Within LAK on r2SCAN geometries, a Zn atom (neighbours O at 1.91, 1.97 and 1.99 Å; nearest metal In at 3.00 Å; 1.96 Å from the defect) at an O vacancy holding one H (charge 0; as H on metal; the missing O was bonded to 1 In, 1 Ga and 1 Zn; nearest metals In at 1.8 Å, Zn at 2.0 Å, Ga at 2.3 Å, In at 3.7 Å and Zn at 4.1 Å) in low-density a-InGaZnO4 (ρ = 4.75 g/cm³) (remark: not checked against measurements; a learned potential made the glass; the isotropic part lacks core polarization; this form is never the stable one in HSE06) is found to have an a_iso(⁶⁷Zn) of 71.8 MHz, a ⁶⁷Zn HFC tensor principal value of least magnitude of 64.7 MHz, a ⁶⁷Zn HFC tensor principal value of intermediate magnitude of 66.9 MHz and a largest-magnitude principal value of the ⁶⁷Zn hyperfine tensor of 83.8 MHz.

A Zn atom (neighbours O at 1.91, 1.92, 2.06 and 2.29 Å; nearest metal Ga at 2.95 Å; 4.7 Å from the defect) at an O vacancy (charge +1; the missing O was bonded to 1 Ga and 3 Zn; nearest metals Ga at 1.8 Å, Zn at 1.9 Å, Zn at 2.3 Å, Zn at 2.7 Å and Zn at 3.0 Å) in amorphous In-Ga-Zn oxide (In:Ga:Zn = 1:3:6) was studied in LAK on r2SCAN geometries (remark: not checked against measurements; a learned potential made the glass; the isotropic part lacks core polarization; this form is never the stable one in HSE06), where its a_iso(⁶⁷Zn) equals 13.9 MHz, its ⁶⁷Zn HFC tensor principal value of least magnitude equals 13.3 MHz, its ⁶⁷Zn HFC tensor principal value of intermediate magnitude equals 13.6 MHz and its largest-magnitude principal value of the ⁶⁷Zn hyperfine tensor equals 14.7 MHz.

A Zn atom (neighbours O at 1.94, 1.94, 1.98 and 2.15 Å; H at 1.87 Å; nearest metal Ga at 2.98 Å; 1.87 Å from the defect) at interstitial H (charge 0; as H on metal; nearest metals Zn at 1.8 Å, Zn at 1.9 Å, Zn at 3.0 Å, Ga at 3.2 Å and Zn at 3.3 Å) in a-GaZnO (Ga:Zn = 1:1) was studied in HSE06 on r2SCAN geometries (remark: a learned potential made the glass; the structure isn't a minimum in HSE06; the isotropic part lacks core polarization; this form is never the stable one in HSE06), where its a_iso(⁶⁷Zn) equals -51.2 MHz, its ⁶⁷Zn HFC tensor principal value of least magnitude equals -38.2 MHz, its ⁶⁷Zn HFC tensor principal value of intermediate magnitude equals -51.4 MHz and its largest-magnitude principal value of the ⁶⁷Zn hyperfine tensor equals -64.0 MHz.

A Zn atom (neighbours O at 1.96, 1.96, 2.06 and 2.07 Å; nearest metal Zn at 2.88 Å; 4.1 Å from the defect) at an O vacancy (charge +1; the missing O was bonded to 1 Ga and 3 Zn; nearest metals Ga at 1.9 Å, Zn at 2.2 Å, Zn at 2.3 Å, Zn at 2.5 Å and Zn at 3.5 Å) in amorphous Ga-Zn oxide (Ga:Zn = 1:2) was studied in DFT (r2SCAN) (remark: not checked against measurements; a learned potential made the glass; it may ionize in a larger cell; the isotropic part lacks core polarization; this form is never the stable one in HSE06), where its a_iso(⁶⁷Zn) equals 15.2 MHz, its ⁶⁷Zn HFC tensor principal value of least magnitude equals 14.7 MHz, its ⁶⁷Zn HFC tensor principal value of intermediate magnitude equals 14.9 MHz and its largest-magnitude principal value of the ⁶⁷Zn hyperfine tensor equals 16.0 MHz.

A Zn atom (neighbours O at 1.93, 2.06 and 2.10 Å; nearest metal Zn at 2.90 Å; 1.84 Å from the defect) with the most spin in its sphere at an O vacancy (charge +1; the missing O was bonded to 4 Zn; nearest metals Zn at 1.8 Å, Zn at 2.3 Å, Zn at 2.5 Å, Zn at 2.7 Å and Zn at 3.1 Å) in a-GaZnO (Ga:Zn = 1:5) was studied in DFT (r2SCAN) (remark: not checked against measurements; a learned potential made the glass; it may ionize in a larger cell; the isotropic part lacks core polarization; this form is never the stable one in HSE06), where its a_iso(⁶⁷Zn) equals 541 MHz, its ⁶⁷Zn HFC tensor principal value of least magnitude equals 531 MHz, its ⁶⁷Zn HFC tensor principal value of intermediate magnitude equals 532 MHz and its largest-magnitude principal value of the ⁶⁷Zn hyperfine tensor equals 559 MHz.

A Zn atom (neighbours O at 1.94, 1.98, 2.02 and 2.06 Å; nearest metal Zn at 2.64 Å; 3.96 Å from the defect) at an O vacancy holding two H (charge +1; as two H on metals; the missing O was bonded to 1 In and 3 Zn; nearest metals In at 1.9 Å, Zn at 2.1 Å, Zn at 2.2 Å, Zn at 2.4 Å and In at 3.3 Å) in amorphous In-Zn oxide (In:Zn = 1:3) was studied in DFT (r2SCAN) (remark: a learned potential made the glass; the structure isn't a minimum in HSE06; the isotropic part lacks core polarization; this form is never the stable one in HSE06), where its a_iso(⁶⁷Zn) equals -13.7 MHz, its ⁶⁷Zn HFC tensor principal value of least magnitude equals -11.2 MHz, its ⁶⁷Zn HFC tensor principal value of intermediate magnitude equals -13.8 MHz and its largest-magnitude principal value of the ⁶⁷Zn hyperfine tensor equals -16.1 MHz.

Within HSE06 on r2SCAN geometries, a Zn atom (neighbours O at 1.92, 1.94, 2.11, 2.14 and 2.26 Å; nearest metal Zn at 2.77 Å; 3.85 Å from the defect) at interstitial H (charge 0; as H on metal; nearest metals Zn at 1.7 Å, Zn at 1.7 Å, Ga at 2.7 Å, Zn at 3.1 Å and In at 3.2 Å) in amorphous phase of In-Ga-Zn-O with 1:1:2 cation stoichiometry (remark: a learned potential made the glass; the structure isn't a minimum in HSE06; the isotropic part lacks core polarization; this form is never the stable one in HSE06) is found to have an a_iso(⁶⁷Zn) of -6.4 MHz, a ⁶⁷Zn HFC tensor principal value of least magnitude of -4.9 MHz, a ⁶⁷Zn HFC tensor principal value of intermediate magnitude of -6.9 MHz and a largest-magnitude principal value of the ⁶⁷Zn hyperfine tensor of -7.5 MHz.